Computed values

Q: What does hybrid DFT (HSE06) give for spinel ZnGa$_2$O$_4$?
A: The unit-cell parameter a is 8.352 Å, the theoretical density is 6.130 g/cm^3 and the mean nearest-neighbor separation is 1.985 Å.
Measurements on it find a = 8.328 Å (spinel) and a density of 6.08 g/cm³ (spinel, X-ray density).

Task: estimate the r2SCAN+D3(BJ) result for trigonal V$_5$S$_4$Se$_6$ in P3m1, No. 156.
Answer: unit-cell parameter a 3.265 Å, cell length c 30.16 Å, theoretical density 5.110 g/cm^3, mean nearest-neighbor separation 2.397 Å, d$_{min}$(Se–first shell) 2.455 Å and longest Se bond length in the first coordination shell 2.478 Å

Q: What does r2SCAN+rVV10 give for monoclinic Mo$_4$Se$_3$Te$_5$ in Cm, No. 8?
A: The unit-cell parameter a is 28.45 Å, the lattice parameter b is 3.455 Å, the cell length c is 5.980 Å, the theoretical density is 7.257 g/cm^3, the mean nearest-neighbor separation is 2.612 Å and the lattice angle β of the conventional cell is 101.5 °.

Task: estimate the DFT (r2SCAN) result for tetragonal BaVCoP$_2$ in I$\bar{4}$m2, No. 119 (1.5 GPa).
Answer: unit-cell parameter a 3.840 Å, cell length c 12.84 Å, theoretical density 5.423 g/cm^3, mean nearest-neighbor separation 2.510 Å, d$_{min}$(Ba–first shell) 3.335 Å and longest Ba bond length in the first coordination shell 3.840 Å

Q: What does DFT (r2SCAN) give for trigonal In$_2$Ga$_2$PSb$_3$ in P3m1, No. 156 (-1.6% (0001) biaxial strain)?
A: The unit-cell parameter a is 4.291 Å, the cell length c is 14.57 Å, the theoretical density is 5.469 g/cm^3, the mean nearest-neighbor separation is 2.635 Å, the d$_{min}$(P–first shell) is 2.557 Å and the longest P bond length in the first coordination shell is 2.560 Å.

Task: estimate the DFT (r2SCAN) result for trigonal Ga$_6$NP$_4$As in P3m1, No. 156 (7.5 GPa).
Answer: unit-cell parameter a 3.683 Å, cell length c 18.21 Å, theoretical density 4.899 g/cm^3, mean nearest-neighbor separation 2.217 Å, d$_{min}$(Ga–first shell) 1.935 Å and longest Ga bond length in the first coordination shell 2.383 Å

Q: What does r2SCAN+rVV10 give for trigonal TaSn$_4$S$_6$Se$_4$ in P3m1, No. 156?
A: The unit-cell parameter a is 3.669 Å, the cell length c is 30.36 Å, the theoretical density is 5.462 g/cm^3 and the mean nearest-neighbor separation is 2.598 Å.

Q: What does hybrid DFT (HSE06) give for tetragonal Li$_5$HCl$_4$ in I4/mmm, No. 139 (under uniaxial strain of -1% in the [110] direction)?
A: The unit-cell parameter a is 3.518 Å, the cell length c is 25.09 Å, the theoretical density is 1.899 g/cm^3, the mean nearest-neighbor separation is 2.293 Å, the d$_{min}$(H–first shell) is 2.043 Å and the longest H bond length in the first coordination shell is 2.043 Å.

Task: estimate the DFT (PBEsol) result for monoclinic Co$_2$PdCu$_2$ in C2/m, No. 12 (parallel spins).
Answer: unit-cell parameter a 8.371 Å, lattice parameter b 2.568 Å, cell length c 6.264 Å, theoretical density 9.975 g/cm^3 and mean nearest-neighbor separation 2.467 Å

Task: estimate the DFT (PBEsol) result for monoclinic MnFe$_6$ in C2/m, No. 12 (under uniaxial strain of +1% in the [010] direction) (remark: not the ground state; doubtful).
Answer: unit-cell parameter a 10.50 Å, lattice parameter b 2.436 Å, cell length c 5.920 Å, theoretical density 9.214 g/cm^3, mean nearest-neighbor separation 2.410 Å and d$_{min}$(Fe–first shell) 2.404 Å

Task: estimate the DFT (r2SCAN) result for monoclinic OsGaO$_4$ in P2$_1$/c, No. 14 (-0.5% (100) biaxial strain).
Answer: unit-cell parameter a 5.475 Å, lattice parameter b 4.490 Å, cell length c 5.449 Å, theoretical density 8.634 g/cm^3, mean nearest-neighbor separation 1.935 Å and d$_{min}$(Os–first shell) 1.914 Å

Q: What does DFT (r2SCAN) give for rhombohedral BiVCl$_6$ in R$\bar{3}$, No. 148 (under uniaxial strain of -1% in the [0001] direction)?
A: The unit-cell parameter a is 6.354 Å, the cell length c is 17.15 Å, the theoretical density is 3.925 g/cm^3, the mean nearest-neighbor separation is 2.431 Å, the d$_{min}$(Bi–first shell) is 2.737 Å and the longest Bi bond length in the first coordination shell is 2.737 Å.